Compound & Space group & Method & Result \\
\hline
Cd₃SiO₅ (tricadmium silicate) & P4̄3m & a calculation of effective masses (r2SCAN on HSE06's structure, without spin-orbit coupling) & mean hole effective mass mh* 1.53 m_0; electron density-of-states effective mass 0.24 m_0; electron effective mass in the lightest direction 0.24 m_0; maximum directional electron effective mass 0.24 m_0; density of states effective mass of holes mdh 5.02 m_0; minimum eigenvalue of the hole effective-mass tensor 1.53 m_0 \\
Tl₃FeI₂F₄ & P4/mmm & r2SCAN, averaged at 300 K & mean hole effective mass mh* 0.76 m_0 \\